Simulation summary

crystal & system & theory & remark & ionization potential of the positively poled surface [eV] & ionization potential of the negatively polarized surface [eV] & electron affinity χ of the positively poled surface [eV] & electron affinity of the negative polar surface [eV] & calculated electronic band gap (counting any surface states) [eV] \\
\hline
free-standing (011) slab of polar orthorhombic (Pca21) ZrO$_2$ with 12 cation layers & polar along c, both faces bare and identified by their as-cleaved polarity & one-shot HSE06 on r²SCAN+rVV10 orbitals and geometries & not checked against measurements; the film left that phase as it relaxed, and what it became depends on the search; the k-mesh can miss a band edge & 6.92 & 6.93 & 1.61 & 1.62 & 5.31 \\